| Formula | Space group | Method | Result |
|---|---|---|---|
| YGa2Al | P4/mmm | DFT-r2SCAN | (ρλ)_max (worst transport axis) 11.5 ×10⁻¹⁶ Ω m² |
| C10H9AuBrNS | P-1 | r²SCAN+rVV10 | effective mass of holes at 5° to the b-axis 2.0 m₀; hole effective mass m_h* at 21° from the (100) normal 6.5 m₀; m_h* at 15° from [10−1] 16 m₀ |
| OScSe2Y | P4/nmm | DFT-r2SCAN | cell volume per atom 20.7 Å3/atom |
| CrNi2O24P6Ti3 | R3 | r²SCAN+U | average QTAIM charge of Ni 1.46 e; average QTAIM charge of Cr 2.01 e; average QTAIM charge of Ti 2.38 e; average QTAIM charge of P 3.91 e; average QTAIM charge of O -1.48 e |
| O4PdTe | Pbcn | DFT-HSE06 | calculated smallest direct gap 1.24 eV |
| Cl8Li2SrZr | P-1 | r²SCAN+rVV10 shifted to the HSE06 gap | direct absorption onset at α = 1 μm⁻¹ 4.65 eV; calculated E_onset − E_g 0.24 eV; direct absorption onset at α = 10 μm⁻¹ 5.00 eV; α_dir(589 nm) 0.00 per μm; ideal solar cell efficiency η (thickness L = 0.5 μm, direct absorption) 0.0 % |
| Ga3Ge2PtSc2Y | Amm2 | DFT-r2SCAN | stiffness coefficient c44 24.5 GPa; stiffness coefficient c55 80.9 GPa; stiffness coefficient c66 63.3 GPa |
| Y2MnInC | P4/mmm | DFT-r2SCAN | interband part of Im ε(ω) at a photon energy of 0.5 eV 8.1; interband part of Im ε(ω) at a photon energy of 0.75 eV 13; interband part of Im ε(ω) at a photon energy of 1 eV 25; interband part of Im ε(ω) at a photon energy of 1.25 eV 23; interband part of Im ε(ω) at a photon energy of 1.5 eV 18; interband part of Im ε(ω) at a photon energy of 2 eV 17 |
| Mo2Te6Ti | C2/m | r²SCAN+rVV10 | NN Mo–Te separation 2.68 Å; NN Ti–Te separation 2.73 Å |
| BaCr2O4 | Pmmn | r²SCAN+U | m_e* (DOS) 0.94 m₀; electron effective density of states (Nc) at room temperature 2.3e+19 cm⁻³; energy difference from the first conduction band to the next with the same spin 0.08 eV; m_h 6.2 m₀; DOS effective mass m*_DOS (holes) 9.6 m₀; N_V (300 K) 7.4e+20 cm⁻³ |
| Au2PdTe4 | Imma | r²SCAN+rVV10 | NN Pd–Te separation 2.68 Å; NN Au–Te separation 2.70 Å |
| CeLi3S3 | R-3 | DFT-r2SCAN | average QTAIM charge of Li 0.88 e; average QTAIM charge of Ce 1.87 e; average QTAIM charge of S -1.51 e |